{"formula": "CaNb2Ru3", "sg": "P4/mmm", "xc": "DFT (PBEsol)", "mass per unit volume [g cm⁻³]": 8.705, "nearest-neighbor distance averaged over all atoms [Å]": 2.708, "lattice constant a [Å]": 3.162, "length of lattice vector c [Å]": 10.10, "⟨dNN⟩ (Ca site, 14-fold coordination) [Å]": 3.136}